diamond (C), interstitial lithium atom (Li_i), uncharged, spin magnetic moment 1 μ_B by HSE06 (remark: from a small supercell, whose images affect the defect strongly) -> distance from Li to C (the 6th to 7th nearest C) 1.82 Å, stretching force constant between Li and C (the 6th to 7th nearest C) 7.0 eV/Å², distance from Li to C (the 8th to 9th nearest C) 1.85 Å, stretching force constant between Li and C (the 8th to 9th nearest C) 6.1 eV/Å², distance from Li to C (the 10th nearest C) 1.95 Å, stretching force constant between Li and C (the 10th nearest C) 3.5 eV/Å²